Task: estimate the r²SCAN+rVV10 result for a (001)-oriented surface of Ca2Y3O2N2H (I4/mmm).
Answer: surface energy σ 0.88 J m⁻²

Q: What does DFT (PBEsol) give for a (01-18)-oriented surface of ScTa3C4 (R-3m)?
A: The surface energy σ is 1.76 J m⁻².

Task: estimate the HSE06 hybrid DFT result for MgBeTe2 (Pna21).
Answer: net magnetization 0.00 Bohr magnetons per atom

Task: estimate the r2SCAN meta-GGA result for Mo3Ga2 (P4/mbm).
Answer: average volume per atom 15.1 Å^3/atom